Computed values

Boltzmann equation in PET-MAD, on a structure that the potential relaxed and DFT didn't gives ScCs₃Te₃ (space group Cmce, No. 64) (temperature: 300) a mean lattice thermal conductivity at 300 K by the Boltzmann equation in a learned potential of 0.21 W/(m K), a lattice thermal conductivity in its best direction at 300 K by the Boltzmann equation in a learned potential of 0.26 W/(m K), a lattice thermal conductivity in its worst direction at 300 K by the Boltzmann equation in a learned potential of 0.17 W/(m K), a ratio of the best direction's lattice thermal conductivity to the worst's at 300 K by the Boltzmann equation in a learned potential of 1.47, a mean lattice thermal conductivity with one isotope of each element at 300 K by the Boltzmann equation in a learned potential of 0.21 W/(m K) and a mean width of the phonons, as a share of their frequency, at 300 K by the Boltzmann equation in a learned potential of 6.58 %. Boltzmann equation in PET-MAD, on a structure that the potential relaxed and DFT didn't gives Sn₄AlCsGe (space group I-4m2, No. 119) (temperature: 300) (remark: without scattering by electrons; metallic, and in good metals electrons carry most of the heat; the lattice part leaves out scattering by electrons, so may be too high) a mean lattice thermal conductivity at 300 K by the Boltzmann equation in a learned potential of 2.57 W/(m K), a lattice thermal conductivity in its best direction at 300 K by the Boltzmann equation in a learned potential of 2.67 W/(m K), a lattice thermal conductivity in its worst direction at 300 K by the Boltzmann equation in a learned potential of 2.52 W/(m K), a ratio of the best direction's lattice thermal conductivity to the worst's at 300 K by the Boltzmann equation in a learned potential of 1.06, a mean lattice thermal conductivity with one isotope of each element at 300 K by the Boltzmann equation in a learned potential of 2.61 W/(m K) and a lattice thermal conductivity along a at 300 K by the Boltzmann equation in a learned potential of 2.52 W/(m K).